Simulation summary

When trigonal Na6OTe2 (P-3m1) is calculated with MACE-MPA-0 (machine-learned potential), the modulus of rigidity (Hill average) is 16.73 GPa, the Young's modulus (Voigt–Reuss–Hill average) is 41.45 GPa, the elastic stiffness constant C11 is 49.31 GPa, the elastic stiffness constant C12 is 13.07 GPa, the elastic stiffness constant C13 is 17.47 GPa and the elastic stiffness constant C33 is 43.01 GPa.

We ran r2SCAN+SOC on Hf_La in orthorhombic Al3GaZn4La2 (C222) (1 out of 6) and found that its average DOS within approximately ±0.4 eV of the Fermi level is 0.268 states/eV per atom.

We ran GGA-PBEsol on the (100) orthorhombic PtTa surface (Pmma) (11.5 Å thick layer) and found that its average DOS within approximately ±0.2 eV of the Fermi level is 0.929 states/eV per atom.

When Va_Cl (q = 0) (5-fold site) in monoclinic CuFrCl3 (C2/c) (30 atoms per supercell) is calculated with r²SCAN, the net magnetic moment of the simulation cell (spin only) is 5 μ_B and the maximum local spin moment is 0.576 μ_B.